Computed values

GaAl₇P₂As₆ (space group Pm), +1% biaxial strain in the (100) plane; M06-2X; calculated smallest direct gap: 4.104 eV
KBaGeO₃F (space group P6̄m2); DFT-r2SCAN; calculated smallest direct gap: 3.378 eV
epsilon-TeI₄, +0.75% uniaxial strain along [001]; PBE0@PBE; calculated smallest direct gap: 3.108 eV
AuInGa₄Se₈ (space group P4̄2m); DFT-HSE06; calculated smallest direct gap: 1.190 eV